Calculated properties

PBEsol+D3(BJ) run on PF₅ (P6₃/mmc) finished: electron band mass = 0.88 mₑ
PBE run on GePS3 (Pc) finished: electron band mass = 0.67 mₑ
LDA run on NaP₂SbSe₆ (C2) (remark: doubtful) finished: electron band mass = 0.72 mₑ
r2SCAN run on BeCd₃S₂Se₂ (Cmm2) finished: electron band mass = 0.17 mₑ
PBE run on Sn₂BiNaO₆ (P4mm) finished: electron band mass = 0.26 mₑ
r2SCAN run on Cs2NaLaCl6 (P4/mmm), at 4 GPa finished: electron band mass = 1.39 mₑ
WC run on MgCu2O4 (I41/a) finished: electron band mass = 2.17 mₑ
revPBE run on alpha-quartz SiO₂ (P3₁21), (0001)-plane biaxial strain: +2.4%, cell clamped out of plane finished: electron band mass = 0.52 mₑ; vs observed: SiO2 (amorphous): electron mass 0.5 m_e (film, tunnelling effective mass, thermally grown thin oxide, Fowler-Nordheim tunnelling)